Calculated properties

| crystal | symmetry | system | method | result |
|---|---|---|---|---|
| Li2CdSiS2Se2 | Fmm2 | - | DD-RSH-CAM | median energy of the optical transitions 7.996 eV |
| PdGeS | Pca2_1 | +1.5% biaxial strain parallel to (010) | DFT (r2SCAN) | median energy of the optical transitions 2.231 eV; energy relative to the unstrained cell 6.045 meV/atom; mean in-plane stress, positive in tension 3.757 GPa |
| yavapaiite-type SrGeP2O8 | C2/m | -1.2% biaxial strain parallel to (001) | DFT (r2SCAN) | median energy of the optical transitions 13.20 eV; energy relative to the unstrained cell 3.229 meV/atom; mean in-plane stress, positive in tension -3.108 GPa |
| PbGaF5 | C2/c | - | DFT (r2SCAN) | median energy of the optical transitions 9.693 eV |
| Ba2ScBiSn2O9 | Cmmm | - | mTASK | median energy of the optical transitions 8.590 eV |
| TlAu2PO4 | I-42m | cell parameters taken from KAu2PO4 | DFT (r2SCAN) | median energy of the optical transitions 5.760 eV |
| CdI2-type silicon disulfide | - | - | mBEEF | median energy of the optical transitions 7.184 eV |
| HfS2 | P63/mmc | on the lattice of TiS2 | MS-PBEl | median energy of the optical transitions 3.967 eV |
| Cd2LuSbO6 | C2/m | on the lattice of Ca2LuSbO6 | DFT (r2SCAN) | median energy of the optical transitions 8.597 eV |
| Zn2Cd2S2SeTe | Aem2 | - | DFT (r2SCAN) | median energy of the optical transitions 5.582 eV; energy relative to the C2 order 7.957 meV/atom |
| HfPtS3Te | P3m1 | +4.5% [0001] uniaxial strain, lateral dimensions fixed | MN15-L | median energy of the optical transitions 3.279 eV |
| Ba5Bi2OSe | P4/mmm | - | MS-B86bl | median energy of the optical transitions 3.311 eV |
| CaNbVO6 | Cm | strained +1.5% in shear between [010] and [100] | Hartree-Fock | median energy of the optical transitions 17.75 eV |
| NiAs-type barium monoxide | P6_3/mmc | -1.6% biaxial strain parallel to (11-20) | DFT (PBEsol) | median energy of the optical transitions 7.383 eV; energy relative to the unstrained cell 4.460 meV/atom; mean in-plane stress, positive in tension -2.103 GPa |
| cesium hexafluorotantalate(V) (CsTaF6) | R-3m | - | DFT (r2SCAN) | median energy of the optical transitions 13.09 eV |
| LiYO2 | P4/nmm | - | r2SCAN+D3(BJ) | median energy of the optical transitions 9.422 eV |